Computed values

| compound | symmetry | case | functional | surface energy [J/m2] |
|---|---|---|---|---|
| rhombohedral B2NP | R3m, #160 | (11-20) surface, 8.7 Å film | PET-OMAD-S (machine-learned potential) | 0.71 |